N3 Ta1 V1 W1 (Amm2), under 1.5 GPa by r2SCAN -> longest distance from Ta to its first shell of neighbours 2.191 Å, change in volume -0.412 %
Ge2 Ta1 Ti1 (Pmm2) by PBEsol -> longest distance from Ta to its first shell of neighbours 2.992 Å
Bi1 O6 Pb2 Ta1 (Amm2), biaxial ε_∥ = -0.75%, (001) plane by PBEsol -> longest distance from Ta to its first shell of neighbours 1.908 Å, strain normal to the (001) plane 1.360 %
ordered ScTa₀.₅Nb₀.₅O₄ (P2), -2.4% uniaxial strain parallel to [100] by PBEsol -> longest distance from Ta to its first shell of neighbours 2.124 Å, mean transverse strain 1.002 %
ordered AlTa₀.₅Nb₀.₅O₄ (Cm), -4.5% uniaxial strain parallel to [010] by PBEsol -> longest distance from Ta to its first shell of neighbours 2.277 Å, mean transverse strain 1.326 %
Ta3Ti2C5 (C2/m), -0.75% uniaxial strain along [010] by r2SCAN -> longest distance from Ta to its first shell of neighbours 2.243 Å, mean transverse strain 0.119 %
TaWMo6 (Pm), +0.5% biaxial strain in the (001) plane by PBEsol -> longest distance from Ta to its first shell of neighbours 2.768 Å, strain normal to the (001) plane -0.467 %
Si4 Ta1 Ti2 Zr1 (Cmmm), biaxial ε_∥ = -0.75%, (001) plane by PBEsol -> longest distance from Ta to its first shell of neighbours 2.869 Å, strain normal to the (001) plane 0.882 %